Task: estimate the Miller's rule for second-harmonic generation (r²SCAN's χ⁽²⁾, scaled to HSE06's gap) result for Pb4Hf3TeO13 in R3m, rhombohedral.
Answer: effective nonlinear coefficient d_eff at 1064 nm in the optimum phase-matching direction 0.00 pm/V